Calculated properties

We ran r²SCAN+rVV10 on a free-standing (001) film of 8 cation layers cut from polar orthorhombic (Pca21) HfO2 (polar axis c, with 2 H2O taken up on each face per 26 Å² cell, faces named by its polarization as cut) (remark: not checked against measurements; the film left that phase as it relaxed, and what it became depends on the search) and found that its excess stress per face along the cell's 5.01 Å edge (positive if tensile) is -10.85 N/m, its excess stress per face perpendicular to the cell's 5.01 Å edge (positive if tensile) is -9.42 N/m and its magnitude of the shear excess stress per face along the cell's 5.01 Å edge is 0.04 N/m.